Simulation summary

Crystal; Space group; Case; Theory; Result; measured
Zn2Ga2Te5; Imm2; temperature: 300, grain: 50; Boltzmann equation in PET-MAD (on a structure that the potential relaxed and DFT didn't); "average lattice thermal conductivity at 300 K from the Boltzmann transport equation with a machine-learned potential 5.10 W m-1 K-1; κph at 300 K along the most thermally conductive direction, from the BTE using a machine learning potential (MLP) 7.10 W m-1 K-1; lattice contribution to the thermal conductivity at 300 K, minimized over direction (Boltzmann equation, ML interatomic potential) 3.80 W m-1 K-1; κL,max/κL,min at 300 K (MLIP, BTE) 1.88; average isotopically pure lattice thermal conductivity at 300 K (BTE, machine-learning potential) 5.30 W m-1 K-1; avg. phonon linewidth/frequency (300 K, BTE, ML potential) 0.9 %"; -
SnTaS₂; P6₃/mmc, no. 194; -; vdW-DF-cx; "theoretical density 7.36 g/cm^3; E_hull (compound itself excluded from the hull) -27 meV/atom; electronic density of states at the Fermi level N(EF) 0.26 per eV per atom"; density = 7.31 g/cm³ (density from cell, neutron powder diffraction)
Th2SnON; I-4m2; -; LDA; magnetization M 0.00 μB per atom; -
Cs2NaCoF6; P-3m1; -; r²SCAN+U; theoretical density 4.06 g/cm^3; -
BaPtH₆; R3̄m, no. 166; -; r²SCAN+rVV10; formation energy from the elements -0.47 eV atom⁻¹; -
Li₃Pd₂ZnGe₂; P4̄m2, no. 115; -; r2SCAN; formation energy from the elements -0.49 eV atom⁻¹; -
Th3PbC; Pm-3m; -; PBEsol; formation energy from the elements -0.30 eV atom⁻¹; -
LuNiGa₂; Cmcm, no. 63; -; r2SCAN; "mean interband contribution to Im ε between 800 and 2500 nm 25.8; volume-normalized absorption cross-section of a small spherical particle in water, averaged over λ = 700–1350 nm 5.2 μm² per μm³; volume-normalized absorption cross-section of a small spherical particle in water, averaged over λ = 400–700 nm 15.7 μm² per μm³"; -
Ba₂SnTeO₆; Fm3̄m, no. 225; -; r²SCAN+rVV10, averaged at 300 K; avg. mh* 0.65 m_e; -
ordered Hg₀.₅Cd₀.₅Se; P4̄m2, no. 115; -; r²SCAN+rVV10; formation energy from the elements -0.47 eV atom⁻¹; -
SrBeO₂; R3̄c, no. 167; -; r2SCAN; electron effective mass m* 0.46 m_e; -
ordered PtHg₀.₅Cd₀.₅; P4/mmm, no. 123; -; anisotropic Eliashberg theory in r²SCAN; anisotropic Eliashberg Tc (r2SCAN) 0.0 K; -
MgSbAs; I2₁2₁2₁, no. 24; -; r²SCAN, on the structure from r²SCAN+rVV10; r2SCAN electronic dielectric constant ε∞ 11.57; -
Ti2SnC MAX phase; P63/mmc; -; PBEsol; volume 14.5 Å^3/atom; -
LiPSe₂; Cc, no. 9; -; the Wannier-Mott model (on r²SCAN's masses and permittivity); "exciton radius in the hydrogenic Wannier-Mott model 14.7 Å; Wannier-Mott exciton binding energy 0.067 eV"; -
Ba2Pt3O8; R-3m; -; r2SCAN; "maximum-to-minimum directional phonon thermal conductivity ratio at 300 K from the r²SCAN functional 1.6; r2SCAN phonon thermal conductivity κph in the direction of poorest heat conduction at 300 K 8.56 W m-1 K-1; r2SCAN average phonon linewidth-to-frequency ratio at 300 K 1.0 %; r2SCAN-BTE phonon thermal conductivity at 300 K, maximised over all directions 13.98 W m-1 K-1; r2SCAN BTE mean free path Λ50 at 50% thermal conductivity accumulation at 300 K 58.8 nm; average LTC at 300 K excluding isotope scattering, from r2SCAN Boltzmann transport calculations 12.23 W m-1 K-1"; -